Calculated properties

rev-vdW-DF2//r²SCAN+rVV10 gives the ligand transfer F* + Al(CH3)3 → CH3* + AlF(CH3)2, which hands CH3 to a top Zn atom (originally bonded to 5 F) on (110)-oriented ZnF2 surface (1.65 nm^2 surface supercell) (remark: not checked against measurements) an energy of the most stable bound configuration located relative to reactants at infinite separation of -1.91 eV and a reaction energy from the strongest-bound state located to the separated products of 1.86 eV.
RPBE//r²SCAN+rVV10 predicts that the ligand transfer F* + BF2Cl → Cl* + BF3, which hands Cl to a top Hf atom (originally bonded to 6 F) on HfF4(100) (1.52 nm² cell) (remark: not checked against measurements) has an energy of the most stable bound configuration located relative to reactants at infinite separation of 0.36 eV and a reaction energy from the strongest-bound state located to the separated products of -0.56 eV.